Calculated properties

CaO<sub>6</sub>SnTi<sub>2</sub> in Amm2, n-type carriers / HSE06 + spin-orbit coupling / S at carrier concentration 1e+18 cm⁻³ and T = 900 K: -719 μV/K / S at carrier concentration 1e+19 cm⁻³ and T = 900 K: -521 μV/K / S at carrier concentration 1e+20 cm⁻³ and T = 900 K: -322 μV/K / S at carrier concentration 1e+21 cm⁻³ and T = 900 K: -127 μV/K
Ca<sub>4</sub>N<sub>2</sub>S in Cmcm, n-type carriers / HSE06 + spin-orbit coupling / S at carrier concentration 1e+18 cm⁻³ and T = 900 K: -538 μV/K / S at carrier concentration 1e+19 cm⁻³ and T = 900 K: -342 μV/K / S at carrier concentration 1e+20 cm⁻³ and T = 900 K: -168 μV/K / S at carrier concentration 1e+21 cm⁻³ and T = 900 K: -77 μV/K
RbZnBP2O8 in P-1, holes / HSE06 + spin-orbit coupling (remark: The holes are so heavy that they may hop rather than move in bands, which the calculation assumes) / S at carrier concentration 1e+18 cm⁻³ and T = 900 K: 889 μV/K / S at carrier concentration 1e+19 cm⁻³ and T = 900 K: 691 μV/K / S at carrier concentration 1e+20 cm⁻³ and T = 900 K: 492 μV/K / S at carrier concentration 1e+21 cm⁻³ and T = 900 K: 295 μV/K
BiLa<sub>2</sub>N in P4/nmm, n-type carriers / r²SCAN + spin-orbit coupling (remark: The undoped crystal's own electrons and holes change the coefficient by 10 μV/K or more up to 10²⁰ per cm³ at 300 K, up to 10²⁰ at 600 K and up to 10²⁰ at 900 K, and the second set's often at heavier doping and lower temperature too. Those values, of which some even have their sign reversed, hang on the overlap, and on giving electrons and holes the same relaxation time. r2SCAN can close a real gap. HSE06 gives these bands no gap) / S at carrier concentration 1e+18 cm⁻³ and T = 900 K: 1 μV/K / S at carrier concentration 1e+19 cm⁻³ and T = 900 K: -1 μV/K / S at carrier concentration 1e+20 cm⁻³ and T = 900 K: -19 μV/K / S at carrier concentration 1e+21 cm⁻³ and T = 900 K: -66 μV/K